formula  system  functional  result
gaseous GaCl2(hmds)  hmds: bis(trimethylsilyl)amido  PBE0-D3(BJ)  μ 2.91 D; energy of the highest occupied molecular orbital -7.33 eV; calculated frontier orbital energy gap 6.21 eV; E_ZPE 607.4 kJ/mol; S° at T = 298 K 622 J/(mol K); wavenumber of the strongest IR-active mode in the harmonic approximation 964 cm^-1
an isolated pair of neutral Mn and I atoms  lowest electronic state found, positive if the I end is positive  scalar-relativistic r2SCAN  dipole moment function μ(R) at R = 0.3 Å 2.07 D; dipole moment function μ(R) at R = 0.35 Å 0.71 D; dipole moment function μ(R) at R = 0.4 Å 0.90 D; dipole moment function μ(R) at R = 0.45 Å -1.78 D; dipole moment function μ(R) at R = 0.5 Å 0.48 D; dipole moment function μ(R) at R = 0.6 Å 0.24 D